{"compound": "the reaction CHCCHCCH* → CHCCH* + CHC* on Al-terminated RuAl(100)", "method": "rev-vdW-DF2", "remark": "this method missed its lab check; no saddle was found on the path", "energy of the proposed path's top above the adsorbed reactant [eV]": 1.70}
{"compound": "the hcp Ti(0001) / bcc Mo(110) junction", "system": "the lowest in energy of 3 small samples, listed from the bottom up, matched at 14:15 surface cells, strained by up to 0.7%, close-packed rows parallel, with about 50% of the atoms exchanged at random between the two interfacial planes", "method": "r2SCAN + Landauer transport", "remark": "this method missed its lab check on sharp joins of pure metals; the mixing is imposed, and needn't be stable; may not be converged", "specific resistance [fΩ m²]": 2.36, "mean electron reflection probability (incident from the lower Ti) [%]": 58.9, "mean electron reflection probability (incident from the upper Mo) [%]": 75.3, "Landauer conductance per area [×10¹⁵ S/m²]": 0.2841}
{"compound": "LaPdTl", "space_group": "P-62m", "system": "r2SCAN structure", "method": "PBEsol + Boltzmann transport with a constant relaxation time", "remark": "the same calculation in r2SCAN missed its lab check on Hall coefficients for a constant mean free path; so anisotropic that a polycrystal's value can lie far from the mean", "ordinary weak-field Hall coefficient at 295 K (negative if electron-like) (field along a) [×10⁻¹⁰ m³/C]": 2.44, "ordinary weak-field Hall coefficient at 295 K (negative if electron-like) (field along c) [×10⁻¹⁰ m³/C]": 16.8, "ordinary weak-field Hall coefficient at 295 K (negative if electron-like) (averaged over directions) [×10⁻¹⁰ m³/C]": 7.23}
{"compound": "the gas-phase reaction Sr(dmap)2 → Sr(dmap) + dmap", "system": "dmap: 1-dimethylamino-2-propoxo", "method": "ωB97M-V//PBE0-D3(BJ)", "remark": "not checked against measurements", "bond dissociation enthalpy at 298 K [kJ/mol]": 441.9, "Gibbs energy of reaction at 298 K and 1 bar [kJ/mol]": 377, "Gibbs energy of reaction at 500 K and 1 bar [kJ/mol]": 330, "Gibbs energy of reaction at 700 K and 1 bar [kJ/mol]": 283}
{"compound": "reduced-density amorphous InGaZnO₄ (ρ = 5.53 g cm⁻³)", "system": "O atom (bonded to 3 In and 1 Zn; 3.25 Å from the defect) at an O vacancy holding two H (charge +2; as one H on metal and a hydroxyl; the missing O was bonded to 3 In and 1 Ga; nearest metals Ga at 1.9 Å, In at 2.3 Å, In at 2.4 Å, In at 2.6 Å and In at 3.5 Å)", "method": "HSE06 on r2SCAN geometries", "remark": "such values missed their lab check; a learned potential made the glass; includes a lasting rearrangement of the glass", "quadrupole coupling C_Q of ¹⁷O [MHz]": -1.70}
{"compound": "interstitial H in a stack of monoclinic HfO2(010) between Pt(111) electrodes", "system": "1.7 Å from the electrode's outer plane at interface 1, 9.4×10¹³ per cm²", "method": "PBEsol", "remark": "one site in one model; only its sign was checked against measurements", "shift of the electron barrier (positive if the effective work function rises) [eV]": -0.04}
{"compound": "In₂O₃ (amorphous)", "system": "In atom (neighbours O at 2.11, 2.13, 2.14, 2.14 and 2.25 Å; nearest metal In at 3.18 Å; 2.17 Å from the defect) at an O vacancy (charge +1; the missing O was bonded to 4 In; nearest metals In at 1.9 Å, In at 2.2 Å, In at 2.2 Å, In at 2.7 Å and In at 4.0 Å)", "method": "LAK on r2SCAN geometries", "remark": "not checked against measurements; a learned potential made the glass; it may ionize in a larger cell; the isotropic part lacks core polarization; this form is never the stable one in HSE06", "isotropic ¹¹⁵In hyperfine coupling [MHz]": 120, "principal ¹¹⁵In hyperfine value (smallest in size) [MHz]": 110, "principal ¹¹⁵In hyperfine value (middle in size) [MHz]": 112, "principal ¹¹⁵In hyperfine value (largest in size) [MHz]": 139}
{"compound": "clean amorphous HfO₂ surface", "system": "reaction Hf(acac)3* + Hacac(g) → Hf(acac)4* + H* (on O) at a top Hf atom (originally bonded to 5 O), 1.19 nm^2 surface supercell", "method": "HSE06-D3(BJ)//r2SCAN+rVV10", "remark": "not checked against measurements; a state may be metastable; crowded by its periodic images; one patch of a glass that a learned potential made", "reaction energy of the ligand's uptake [eV]": -0.68}
{"compound": "O-loss channel forming PdCl⁻ in DEA to gaseous PdOCl", "method": "B2GP-PLYP-D3(BJ)//ωB97X-D3(BJ)", "remark": "not checked against measurements", "thermochemical threshold energy at 0 K [eV]": 0.24}
{"compound": "C-type Dy₂O₃", "system": "Li interstitial", "method": "HSE06", "remark": "this charge state isn't settled", "distance from the Li atom to its nearest neighbour, O (charge -1) [Å]": 1.80}
{"compound": "gaseous SnCl3(OCH2CF3)", "system": "name: trichloro(2,2,2-trifluoroethoxo)tin", "method": "PBE0-D3(BJ)//ωB97X-D3(BJ)", "remark": "not checked against measurements", "vertical ionization energy [eV]": 11.07, "adiabatic ionization energy [eV]": 10.26, "vertical electron affinity [eV]": 1.20, "adiabatic electron affinity [eV]": 2.58, "anion vertical detachment energy [eV]": 3.90}
{"compound": "clean W(100) surface", "system": "one impact of a neutral 15 eV He atom, incident along the normal, on a line that passes 1.29 Å from W at the top and 1.64 Å from W at the top, slab at 0 K, at the moment of the greatest force on the projectile", "method": "RPBE on r2SCAN geometries", "remark": "not checked against measurements; one trajectory, not a mean", "potential energy (relative to the slab at rest and the projectile far away) [eV]": 11.91}
{"compound": "gas-phase ion-pair formation e⁻ + nPrNH2 → nPr⁺ (rearranged) + NH2⁻ + e⁻", "system": "parent molecule: propylamine", "method": "ωB97M-V//ωB97X-D3(BJ)", "remark": "not checked against measurements", "thermochemical threshold energy at 0 K [eV]": 10.02}
{"compound": "the aqueous cleavage of the Si-N bond of Si(OH)3-NHBH2 (a cluster model of SiBN) by water", "system": "3 further explicit waters, in pure water, associative path", "method": "ωB97M-V/SMD//B3LYP-D4", "remark": "this method missed its lab check; ωB97M-V's Si-N barriers are far below those from measured etch rates", "gas-phase electronic part of the Gibbs energy barrier at 25 °C [kJ/mol]": 49.1, "continuum solvation part of the Gibbs energy barrier at 25 °C [kJ/mol]": 9.4, "zero-point part of the Gibbs energy barrier at 25 °C [kJ/mol]": 5.5, "thermal enthalpy part of the Gibbs energy barrier at 25 °C [kJ/mol]": -5.8, "entropic (-TΔS) part of the Gibbs energy barrier at 25 °C [kJ/mol]": 53.7}
{"compound": "Si• with Ge, O and Si back bonds near the interface of HfO₂/SiO₂ on Si₀.₅Ge₀.₅(001) coherently strained to Si", "system": "0.4 Å into the Si0.5Ge0.5 from interface 4, the lower (001) face of Si0.5Ge0.5 against SiO2, total charge 0, reaction: Si-H → bare Si + H in a nearby bond", "method": "HSE06", "remark": "one path at one site in one model; the bonds that change differ from those named; this method missed its lab check", "forward barrier [eV]": 2.83, "reverse barrier [eV]": 1.00, "reaction energy (final less initial state) [eV]": 1.82}
{"compound": "Mo(HCl)NCl_ads → MoNCl_ads + HCl_ads on Mo₂N(001) (β phase, Mo/N surface termination)", "method": "optB88-vdW//rev-vdW-DF2", "remark": "this method puts whole depositions too far uphill", "reaction energy (each species adsorbed separately) [eV]": -0.16}